First-principles data

With ωB97M-V//ωB97X-D3(BJ), we obtain for the gas-phase dissociative ionization e⁻ + Ni(dmae)2 → Ni(dmae) + dmae⁺ (rearranged) + 2 e⁻ (dmae: 2-dimethylaminoethoxo) (remark: not checked against measurements) a thermochemical threshold at 0 K of 9.14 eV.
Calculations on the reaction HfF₄(OH₂)(g) + e⁻ → HfF₄⁻(g) + H₂O⁺(g) + e⁻ with CCSD(T)//ωB97X-D3(BJ) (remark: not checked against measurements) yield a thermochemical threshold at 0 K of 12.88 eV.
With PBE0-D3(BJ)//ωB97X-D3(BJ), we obtain for the gas-phase dissociative electron attachment e⁻ + La(OH)(OEt)2 → La(OEt)2⁻ + OH (remark: not checked against measurements) a thermochemical threshold at 0 K of 4.40 eV.
With B2GP-PLYP-D3(BJ)//ωB97X-D3(BJ), we obtain for the gas-phase ion-pair formation e⁻ + Y(NH2)(OEt)2 → Y(NH2)(OEt)⁺ + OEt⁻ + e⁻ (remark: not checked against measurements) a thermochemical threshold at 0 K of 8.65 eV.
With B2GP-PLYP-D3(BJ)//ωB97X-D3(BJ), we obtain for the gas-phase ion-pair formation e⁻ + Ti(NCO)(NMe2)3 → Ti(NMe2)3⁺ + NCO⁻ + e⁻ (remark: not checked against measurements) a thermochemical threshold at 0 K of 7.04 eV.
With CCSD(T)//ωB97X-D3(BJ), we obtain for the gas-phase ion-pair formation e⁻ + In(SiMe3)Cl2 → In(SiMe3)Cl⁺ (rearranged) + Cl⁻ + e⁻ (remark: not checked against measurements) a thermochemical threshold at 0 K of 5.33 eV.
With B2GP-PLYP-D3(BJ)//ωB97X-D3(BJ), we obtain for the gas-phase ion-pair formation e⁻ + Ni(vtms)(CO)3 → Ni(CO)3⁻ + SiMe3(vinyl)⁺ + e⁻ (vtms: vinyltrimethylsilane) (remark: not checked against measurements; the double hybrid and the other functionals disagree; spin-contaminated) a thermochemical threshold at 0 K of 9.56 eV.
With CCSD(T)//ωB97X-D3(BJ), we obtain for the gas-phase dissociative electron attachment e⁻ + GaMe3(SMe2) → GaMe2(SMe2) + CH3⁻ (remark: not checked against measurements) a thermochemical threshold at 0 K of 3.25 eV.
With PBE0-D3(BJ)//ωB97X-D3(BJ), we obtain for the gas-phase dissociative ionization e⁻ + Nb(SiMe3)F4 → Nb(SiMe3)F3⁺ (rearranged) + F + 2 e⁻ (remark: not checked against measurements; a ground state's spin is unsure) a thermochemical threshold at 0 K of 12.33 eV.
Calculations on the gas-phase ion-pair formation e⁻ + V(NMe2) → V⁻ + NMe2⁺ (rearranged) + e⁻ with r²SCAN-D4//ωB97X-D3(BJ) (remark: not checked against measurements) yield a thermochemical threshold at 0 K of 8.57 eV.
With r²SCAN-D4//ωB97X-D3(BJ), we obtain for gas-phase electron-impact dissociative ionization of Ru(CO)₄·py to Ru(CO)₄⁺ + neutral pyridine, with 2 electrons outgoing (py: pyridine) (remark: not checked against measurements) a thermochemical threshold at 0 K of 8.86 eV.
With PBE0-D3(BJ)//ωB97X-D3(BJ), we obtain for the gas-phase dissociative ionization e⁻ + Cr(CO)4(SMe2) → Cr(CO)3(SMe2)⁺ + CO + 2 e⁻ (remark: not checked against measurements; a ground state's spin is unsure) a thermochemical threshold at 0 K of 7.85 eV.
Calculations on the gas-phase ion-pair formation e⁻ + NbF5(NCMe) → NbF5⁻ + MeCN⁺ + e⁻ (NCMe: acetonitrile) with r²SCAN-D4//ωB97X-D3(BJ) (remark: not checked against measurements) yield a thermochemical threshold at 0 K of 10.98 eV.
Calculations on the gas-phase dissociative ionization e⁻ + YCl2(OSiMe3) → YCl2 + OSiMe3⁺ (rearranged) + 2 e⁻ with ωB97M-V//ωB97X-D3(BJ) (remark: not checked against measurements) yield a thermochemical threshold at 0 K of 11.79 eV.
With PBE0-D3(BJ)//ωB97X-D3(BJ), we obtain for the process e⁻ + W(PF₃)₄ → W(PF₃)₃⁻ + PF₃ (DEA, gas phase) (remark: not checked against measurements) a thermochemical threshold at 0 K of -0.37 eV.
With CCSD(T)//ωB97X-D3(BJ), we obtain for the gas-phase ion-pair formation e⁻ + Ru(MeCp)H → Ru(MeCp)⁺ + H⁻ + e⁻ (remark: not checked against measurements; some of this molecule's thresholds have a large triples correction) a thermochemical threshold at 0 K of 8.10 eV.